First-principles data

Compound & Symmetry & Case & Functional & Remark & Result \\
\hline
Ba2Sr7 & - & (10-11) film, about 10 Å thick ({811} on the underlying cubic axes), with Eu for the outermost Sr & HISS & - & largest spin moment on one atom 7.256 μB \\
(100)-oriented LaSrSi3 surface & Cmcm & 9.0 Å thick film & r2SCAN meta-GGA & - & mean distance to the nearest neighbour 2.685 Å; distance between the film's outermost nuclei 7.534 Å; shortest distance between two atoms 2.304 Å \\
C15 ZrFe2 & Fd-3m & neutral Fe vacancy, 24-atom cell & DFT (PBEsol) & - & density of states within about 0.4 eV of the Fermi level 1.018 states/eV per atom; spin polarisation near the Fermi level -13.61 %; net spin moment of the cell 19.86 μB; largest spin moment on one atom 1.682 μB \\
(001)-oriented dithallium carbonate surface & C2/m & 6.4 Å thick film & DFT (PBEsol) & - & electron affinity 2.4 eV \\
LaY5Sb3As3 & Cm & - & MS-PBEl & doubtful: it includes the strain energy of another functional's geometry & energy of formation -1.4 eV/atom \\
CuSbSe & Pnma & neutral copper vacancy (V_Cu), 24-atom cell, μ_i = μ_i(pure element) & PET-OMAD-S (machine-learned potential) & - & defect formation energy 0.2 eV \\
ordered Ge0.75Si0.25 & R3m & neutral antisite silicon on the germanium sublattice (Si_Ge) (site 3 of 6), 72-atom supercell, Ge-rich conditions & r2SCAN+SOC & doubtful: it includes the strain energy of another functional's geometry & defect formation energy -0.1 eV \\
yttrium sesquioxide & - & (001)-oriented slab, about 13 Å thick, with gadolinium in place of the outermost yttrium & r2SCAN meta-GGA & - & largest spin moment on one atom 6.851 μB \\
TiPtCu4 & F-43m & - & EAM (force field) & - & shear modulus (Hill average) 66.57 GPa; Young's modulus (Hill average) 176.1 GPa; elastic constant C11 238.7 GPa; elastic constant C12 129.4 GPa; elastic constant C44 75.96 GPa; Poisson's ratio (Hill average) 0.323 \\
A15 PdV3 & - & vanadium-site calcium (Ca_V), site fraction 1/24 & r2SCAN+SOC & doubtful: it includes the strain energy of another functional's geometry & substitution energy 2.6 eV \\
(010)-oriented Ba4SbBr5 surface & C2/m & 4.9 Å thick film & PET-MAD-S 1.6 (machine-learned potential) & - & surface energy 0.3 J/m2 \\
In2Pt & I4/mcm & - & r2SCAN meta-GGA & - & energy of formation -0.5 eV/atom \\